First-principles data

Formula, Symmetry, System, Theory, Remark, Volume [Å³/atom]
Sc3HfCo4, "Pmmm, no. 47", -, GGA-PBEsol, -, 14.7
Ge2SnSSe2, "C2, no. 5", "C2 chemical order, 50% hetero-pairs", GGA-PBEsol, doubtful: it relaxed to a cell whose proportions differ from the given one's by over 8%, 22.5
NbMo2CrN2, "P4mm, no. 99", "(001) biaxial strain, ε = +2%", SevenNet-0 (machine-learned potential), -, 12.2
Ti2MnIr2PdIn2, "P-4m2, no. 115", -, GGA-PBEsol, -, 15.2